Simulation summary

a free-standing (110) film of 6 cation layers cut from tetragonal (P42/nmc) HfO2, indexed on a 3.6 × 3.6 × 5.2 Å cell, bare, held to its symmetry by one-shot HSE06 on r2SCAN+rVV10 orbitals and geometries (remark: this method missed its lab check; keeps its phase only while its symmetry is held; the k-mesh can miss a band edge) → IE from the bulk valence band edge (two-face mean) 9.01 eV